Simulation summary

| compound | space group | method | volume [A^3/atom] |
|---|---|---|---|
| tetragonal La3ZrPd12 | P4/mmm, no. 123 | DFT (r2SCAN) | 17.9 |
| hexagonal RaCdOTe | P63mc, no. 186 | r²SCAN+rVV10 | 29.3 |
| MnAs3 | Pnma | DFT (r2SCAN) | 20.6 |
| tetragonal GaBF4 | I-42m, no. 121 | DFT (r2SCAN) | 15.3 |
| tetragonal CaSnP | P4/nmm, no. 129 | r²SCAN+rVV10 | 25.3 |
| trigonal Ti4Sn2CP | P-3m1, no. 164 | DFT (r2SCAN) | 16.3 |
| tetragonal Pd7AgAs2 | I4/mmm, no. 139 | DFT (r2SCAN) | 16.2 |
| SrCu2 | C2/m | DFT (r2SCAN) | 21.5 |